We ran r²SCAN on Nd(HCO₂)₃ (space group R3m) and found that its electrons per atom (filled shells, Nd 5d) is 1.1, its band centre from the valence band top (filled shells, Nd 5d) is -3.68 eV, its electrons per atom (filled shells, H 1s) is 0.8, its band centre from the valence band top (filled shells, H 1s) is -5.43 eV, its electrons per atom (filled shells, C 2p) is 1.9 and its band centre from the valence band top (filled shells, C 2p) is -5.73 eV.
When NbRh₃Ga₂ (space group P4/mmm) is calculated with r²SCAN, the permittivity at 633 nm (ε1) is 2.9 and the permittivity at 633 nm (ε2) is 25.
When AuZr₄N₃ (space group P6₃/mmc) is calculated with r²SCAN, the resistivity times mean free path along worst axis is 32.3 ×10⁻¹⁶ Ω m².
We ran r²SCAN on Ir₂PdZn₈ (space group Cmmm) and found that its formation energy is -0.2 eV/atom.